Computed values

amorphous multicomponent oxide with In, Ga and Zn cations in a mole ratio of 4:2:3, O atom (neighbours Zn at 1.97 Å (which has 5 O), In at 2.10 Å (6 O), Ga at 2.14 Å (5 O), In at 2.23 Å (6 O)), defect-free, melt-quenched sample 2, broadened by 1 eV, energy scale aligned to the experimental peak of ZnO by LAK with a full core hole on r2SCAN geometries (remark: not checked against measurements; a learned potential made the glass) → peak cross-section of the O K-edge absorption (1st of 2 peaks) 0.98 Mb, peak cross-section of the O K-edge absorption (2nd of 2 peaks) 0.74 Mb